[LAK on r2SCAN geometries] amorphous In-Ga-Zn oxide (In:Ga:Zn = 1:4:1), O atom (bonded to 1 In and 2 Ga; to 3 Ga without the defect; 3.27 Å from the defect) at an O vacancy holding one H (charge -1; as H on metal; the missing O was bonded to 3 Ga; nearest metals Ga at 1.5 Å, Ga at 2.1 Å, Ga at 2.4 Å, Ga at 3.7 Å and Ga at 3.8 Å) (remark: such values missed their lab check; a learned potential made the glass; metals trap two of the electrons, and in HSE06 such forms are almost never as stable as charge +1): ¹⁷O quadrupolar coupling constant C_Q = 5.18 MHz
[HSE06 on r2SCAN geometries] amorphous Ga2O3, O atom (bonded to 2 Ga; 3.18 Å from the defect) at an O vacancy (charge +2; the missing O was bonded to 3 Ga; nearest metals Ga at 1.6 Å, Ga at 2.5 Å, Ga at 2.7 Å, Ga at 3.2 Å and Ga at 3.3 Å) (remark: such values missed their lab check; a learned potential made the glass): ¹⁷O quadrupolar coupling constant C_Q = -6.30 MHz
[LAK on r2SCAN geometries] amorphous Ga-Zn oxide (Ga:Zn = 5:1), O atom (bonded to 3 Ga and 1 Zn; 3.95 Å from the defect) at an O vacancy (charge 0; the missing O was bonded to 3 Ga; nearest metals Ga at 1.5 Å, Ga at 1.6 Å, Ga at 2.3 Å, Ga at 3.4 Å and Ga at 3.4 Å) (remark: such values missed their lab check; a learned potential made the glass): ¹⁷O quadrupolar coupling constant C_Q = 3.34 MHz
[HSE06 on r2SCAN geometries] amorphous In-Ga-Zn-O (In:Ga:Zn = 10:1:1), O atom (bonded to 4 In; 3.76 Å from the defect) at an O vacancy (charge +2; the missing O was bonded to 2 In and 1 Zn; nearest metals Zn at 2.2 Å, In at 2.3 Å, In at 2.9 Å, Ga at 3.0 Å and In at 3.6 Å) (remark: such values missed their lab check; a learned potential made the glass): ¹⁷O quadrupolar coupling constant C_Q = 2.43 MHz
[HSE06 on r2SCAN geometries] amorphous Ga-Zn oxide (Ga:Zn = 1:2), O atom (bonded to 1 Ga and 2 Zn; 2.66 Å from the defect) at interstitial H (charge +1; as a hydroxyl; nearest metals Zn at 2.5 Å, Ga at 2.5 Å, Zn at 2.6 Å, Zn at 2.9 Å and Zn at 3.1 Å) (remark: such values missed their lab check; a learned potential made the glass): ¹⁷O quadrupolar coupling constant C_Q = 5.54 MHz
[r2SCAN with semicore states] amorphous Ga-Zn oxide (Ga:Zn = 2:1), O atom (bonded to 2 Ga and 1 Zn at 1.86 to 2.09 Å), defect-free, quenched sample 8 (remark: such values missed their lab check; a learned potential made the glass): ¹⁷O quadrupolar coupling constant C_Q = 5.65 MHz
[HSE06 on r2SCAN geometries] amorphous In-Ga oxide (In:Ga = 2:1), O atom (bonded to 4 In; 2.32 Å from the defect) at an O vacancy (charge +2; the missing O was bonded to 4 In; nearest metals In at 2.2 Å, In at 2.4 Å, In at 2.6 Å, In at 2.7 Å and In at 3.5 Å) (remark: such values missed their lab check; a learned potential made the glass): ¹⁷O quadrupolar coupling constant C_Q = -3.44 MHz
[r2SCAN with semicore states] In-Ga-O in the amorphous phase (In:Ga at. ratio 1:2), O atom (bonded to 1 In and 2 Ga at 1.84 to 2.09 Å), non-defective cell, melt-quench realization 5 (remark: such values missed their lab check; a learned potential made the glass): ¹⁷O quadrupolar coupling constant C_Q = 5.43 MHz
[LAK on r2SCAN geometries] amorphous In-Ga-Zn-O (In:Ga:Zn = 2:1:2), O atom (bonded to 1 In and 3 Zn; 3.55 Å from the defect) at two interstitial H from a split H2 (charge 0; as one H on metal and a hydroxyl; the metals nearest to either H are Zn at 1.6 Å, In at 2.7 Å, In at 2.8 Å, Zn at 2.8 Å and In at 3.1 Å) (remark: such values missed their lab check; a learned potential made the glass): ¹⁷O quadrupolar coupling constant C_Q = 2.94 MHz
[HSE06 on r2SCAN geometries] amorphous In-Ga-Zn-O (In:Ga:Zn = 5:1:3), O atom (bonded to 1 In, 1 Ga and 2 Zn; 2.79 Å from the defect) at an O vacancy (charge 0; the missing O was bonded to 2 In and 2 Zn; nearest metals Zn at 1.5 Å, In at 1.9 Å, In at 2.0 Å, Zn at 2.9 Å and Zn at 3.5 Å) (remark: such values missed their lab check; a learned potential made the glass; the structure isn't a minimum in HSE06): ¹⁷O quadrupolar coupling constant C_Q = 2.67 MHz
[HSE06 on r2SCAN geometries] In-Ga-O in the amorphous phase (In:Ga at. ratio 3:1), O atom (bonded to 3 In and 1 Ga; 2.56 Å from the defect) at interstitial H (charge +1; as a hydroxyl; nearest metals In at 2.6 Å, Ga at 2.6 Å, Ga at 2.7 Å, In at 2.9 Å and In at 2.9 Å) (remark: such values missed their lab check; a learned potential made the glass): ¹⁷O quadrupolar coupling constant C_Q = 2.99 MHz
[DFT-r2SCAN] amorphous-phase In2O3, O atom (bonded to 3 In; 3.39 Å from the defect) at interstitial H (charge -1; as H on metal; nearest metals In at 1.7 Å, In at 2.2 Å, In at 2.6 Å, In at 2.8 Å and In at 2.9 Å) (remark: such values missed their lab check; a learned potential made the glass; usually not the lowest form at this charge): ¹⁷O quadrupolar coupling constant C_Q = 6.58 MHz, asymmetry parameter of the nuclear quadrupole interaction = 0.50
[DFT-r2SCAN] In-Zn-O in the amorphous phase (In:Zn at. ratio 1:1), O atom (bonded to 2 In and 2 Zn; 3.88 Å from the defect) at an O vacancy (charge +2; the missing O was bonded to 2 In and 2 Zn; nearest metals Zn at 2.4 Å, In at 2.5 Å, Zn at 2.7 Å, In at 2.8 Å and Zn at 2.9 Å) (remark: such values missed their lab check; a learned potential made the glass): ¹⁷O quadrupolar coupling constant C_Q = -2.98 MHz, asymmetry parameter of the nuclear quadrupole interaction = 0.56
[LAK on r2SCAN geometries] In-Zn-O in the amorphous phase (In:Zn at. ratio 5:1), O atom (bonded to 3 In and 1 Zn; 2.95 Å from the defect) at interstitial H (charge -1; as a hydroxyl; nearest metals Zn at 2.2 Å, In at 2.3 Å, In at 2.6 Å, In at 2.8 Å and In at 3.4 Å) (remark: such values missed their lab check; a learned potential made the glass; it may ionize in a larger cell; metals trap two of the electrons, and in HSE06 such forms are almost never as stable as charge +1): ¹⁷O quadrupolar coupling constant C_Q = -2.17 MHz
[LAK on r2SCAN geometries] amorphous In-Ga-Zn oxide (In:Ga:Zn = 2:1:3), O atom (bonded to 1 In and 3 Zn; 3.38 Å from the defect) at an O vacancy holding one H (charge -1; as H on metal; the missing O was bonded to 1 In, 1 Ga and 1 Zn; nearest metals Zn at 1.7 Å, Ga at 1.7 Å, In at 2.3 Å, In at 2.8 Å and Zn at 3.2 Å) (remark: such values missed their lab check; a learned potential made the glass; it may ionize in a larger cell; metals trap two of the electrons, and in HSE06 such forms are almost never as stable as charge +1): ¹⁷O quadrupolar coupling constant C_Q = -1.58 MHz
[LAK on r2SCAN geometries] amorphous In-Zn oxide (In:Zn = 1:5), O atom (bonded to 1 In and 3 Zn at 1.97 to 2.15 Å), defect-free, quenched sample 5 (remark: such values missed their lab check; a learned potential made the glass): ¹⁷O quadrupolar coupling constant C_Q = -2.06 MHz
[LAK on r2SCAN geometries] amorphous In-Ga-Zn-O (In:Ga:Zn = 3:2:1), O atom (bonded to 3 In and 2 Zn at 2.06 to 2.51 Å), non-defective cell, melt-quench realization 6 (remark: such values missed their lab check; a learned potential made the glass; the sign means little, as η is near 1): ¹⁷O quadrupolar coupling constant C_Q = -1.29 MHz
[LAK on r2SCAN geometries] In-Ga-O in the amorphous phase (In:Ga at. ratio 1:1), O atom (bonded to 3 In and 1 Ga; 3.72 Å from the defect) at interstitial H (charge -1; as a hydroxyl; nearest metals Ga at 2.3 Å, Ga at 2.6 Å, In at 2.6 Å, In at 2.9 Å and Ga at 3.1 Å) (remark: such values missed their lab check; a learned potential made the glass; metals trap two of the electrons, and in HSE06 such forms are almost never as stable as charge +1; includes a lasting rearrangement of the glass): ¹⁷O quadrupolar coupling constant C_Q = 1.98 MHz
[LAK on r2SCAN geometries] amorphous In-Ga-Zn-O (In:Ga:Zn = 1:1:2), O atom (bonded to 4 Zn; 3.16 Å from the defect) at interstitial H (charge -1; as a hydroxyl; nearest metals Zn at 2.4 Å, In at 2.6 Å, In at 2.7 Å, Ga at 2.9 Å and Zn at 2.9 Å) (remark: such values missed their lab check; a learned potential made the glass; it may ionize in a larger cell; metals trap two of the electrons, and in HSE06 such forms are almost never as stable as charge +1; includes a lasting rearrangement of the glass): ¹⁷O quadrupolar coupling constant C_Q = -2.68 MHz
[r2SCAN with semicore states] amorphous Ga-Zn oxide (Ga:Zn = 1:1), O atom (bonded to 1 Ga and 2 Zn at 1.80 to 1.94 Å), defect-free, quenched sample 6 (remark: such values missed their lab check; a learned potential made the glass; the sign means little, as η is near 1): ¹⁷O quadrupolar coupling constant C_Q = 3.93 MHz
[r2SCAN with semicore states] amorphous In-Ga-Zn-O (In:Ga:Zn = 2:3:1), O atom (bonded to 2 In, 1 Ga and 1 Zn at 1.84 to 2.48 Å), non-defective cell, melt-quench realization 7 (remark: such values missed their lab check; a learned potential made the glass): ¹⁷O quadrupolar coupling constant C_Q = -2.00 MHz
[DFT-r2SCAN] amorphous In-Ga-Zn-O (In:Ga:Zn = 1:3:6), O atom (bonded to 1 In, 1 Ga and 1 Zn; 3.47 Å from the defect) at an O vacancy (charge +2; the missing O was bonded to 1 In and 3 Zn; nearest metals Zn at 2.2 Å, Zn at 2.2 Å, Zn at 2.3 Å, In at 2.4 Å and Zn at 3.0 Å) (remark: such values missed their lab check; a learned potential made the glass; includes a lasting rearrangement of the glass): ¹⁷O quadrupolar coupling constant C_Q = 2.95 MHz, asymmetry parameter of the nuclear quadrupole interaction = 0.87
[LAK on r2SCAN geometries] amorphous In-Zn oxide (In:Zn = 1:2), O atom (bonded to 4 Zn; 3.39 Å from the defect) at interstitial H (charge -1; as a hydroxyl; nearest metals Zn at 2.4 Å, Zn at 2.5 Å, Zn at 2.5 Å, Zn at 2.5 Å and In at 3.1 Å) (remark: such values missed their lab check; a learned potential made the glass; it may ionize in a larger cell; metals trap two of the electrons, and in HSE06 such forms are almost never as stable as charge +1; includes a lasting rearrangement of the glass): ¹⁷O quadrupolar coupling constant C_Q = 1.31 MHz
[DFT-r2SCAN] a-InGaZnO4 at a low density of 5.53 g/cm³, O atom (neighbours Zn at 1.94 Å (which has 4 O), Zn at 2.13 Å (4 O), In at 2.14 Å (6 O), In at 2.22 Å (3 O); 2.91 Å from the defect) at an O vacancy with one H 2.6 Å away (charge -1; as H on metal; the missing O was bonded to 2 In and 1 Zn; the metals nearest to the vacant site are In at 1.5 Å, In at 1.9 Å, Zn at 3.3 Å, Zn at 3.4 Å and Zn at 3.5 Å) (remark: such values missed their lab check; a learned potential made the glass; the structure isn't a minimum in HSE06; metals trap two of the electrons, and in HSE06 such forms are almost never as stable as charge +1): ¹⁷O quadrupolar coupling constant C_Q = 1.89 MHz, asymmetry parameter of the nuclear quadrupole interaction = 0.64
[HSE06 on r2SCAN geometries] amorphous In-Ga-Zn-O (In:Ga:Zn = 4:1:1), O atom (neighbours Zn at 2.02 Å (which has 4 O), In at 2.08 Å (5 O), In at 2.09 Å (6 O); 2.38 Å from the defect) at interstitial H (charge -1; as H on metal; nearest metals In at 1.8 Å, Zn at 2.0 Å, In at 2.6 Å, Ga at 3.0 Å and Ga at 3.2 Å) (remark: such values missed their lab check; a learned potential made the glass; usually not the lowest form at this charge): ¹⁷O quadrupolar coupling constant C_Q = 5.38 MHz, asymmetry parameter of the nuclear quadrupole interaction = 0.25
[DFT-r2SCAN] amorphous In-Ga-Zn oxide (In:Ga:Zn = 1:3:2), O atom (neighbours Ga at 1.82 Å (which has 3 O), Ga at 1.91 Å (4 O), Zn at 1.96 Å (4 O); 2.69 Å from the defect) at an O vacancy with one H 2.2 Å away (charge -1; as H on metal; the missing O was bonded to 3 Ga; the metals nearest to the vacant site are Ga at 1.6 Å, Ga at 1.6 Å, Ga at 2.5 Å, Ga at 3.2 Å and Ga at 3.3 Å) (remark: such values missed their lab check; a learned potential made the glass; metals trap two of the electrons, and in HSE06 such forms are almost never as stable as charge +1): ¹⁷O quadrupolar coupling constant C_Q = 3.89 MHz, asymmetry parameter of the nuclear quadrupole interaction = 0.44
[LAK on r2SCAN geometries] amorphous In-Ga-Zn-O (In:Ga:Zn = 5:1:6), O atom (bonded to 2 In and 2 Zn; 3.50 Å from the defect) at interstitial H (charge -1; as a hydroxyl; nearest metals Zn at 2.5 Å, Zn at 2.6 Å, Ga at 2.6 Å, Zn at 2.7 Å and Zn at 3.0 Å) (remark: such values missed their lab check; a learned potential made the glass; it may ionize in a larger cell; metals trap two of the electrons, and in HSE06 such forms are almost never as stable as charge +1; includes a lasting rearrangement of the glass): ¹⁷O quadrupolar coupling constant C_Q = 4.26 MHz
[HSE06 on r2SCAN geometries] amorphous In-Ga-Zn oxide (In:Ga:Zn = 3:1:1), O atom (bonded to 2 In, 1 Ga and 1 Zn; to 2 In and 1 Ga without the defect; 3.63 Å from the defect) at interstitial H (charge -1; as a hydroxyl; nearest metals Zn at 2.4 Å, Zn at 2.7 Å, In at 2.7 Å, In at 2.9 Å and In at 2.9 Å) (remark: such values missed their lab check; a learned potential made the glass; metals trap two of the electrons, and in HSE06 such forms are almost never as stable as charge +1; includes a lasting rearrangement of the glass): ¹⁷O quadrupolar coupling constant C_Q = 2.09 MHz
[HSE06 on r2SCAN geometries] In-Zn-O in the amorphous phase (In:Zn at. ratio 2:1), O atom (bonded to 4 In; 3.28 Å from the defect) at an O vacancy (charge +2; the missing O was bonded to 2 In and 1 Zn; nearest metals Zn at 1.5 Å, In at 2.1 Å, Zn at 2.7 Å, In at 2.9 Å and Zn at 3.1 Å) (remark: such values missed their lab check; a learned potential made the glass): ¹⁷O quadrupolar coupling constant C_Q = -2.02 MHz
[r2SCAN with semicore states] amorphous In-Ga-Zn oxide (In:Ga:Zn = 1:1:4), O atom (bonded to 3 Zn at 1.90 to 1.94 Å), defect-free, quenched sample 5 (remark: such values missed their lab check; a learned potential made the glass): ¹⁷O quadrupolar coupling constant C_Q = 3.64 MHz
[r2SCAN with semicore states] amorphous In-Ga-Zn-O (In:Ga:Zn = 1:2:1), O atom (bonded to 1 In and 2 Ga at 1.82 to 2.10 Å) (the highest in coupling of 3 such), non-defective cell, melt-quench realization 5 (remark: such values missed their lab check; a learned potential made the glass): ¹⁷O quadrupolar coupling constant C_Q = 5.57 MHz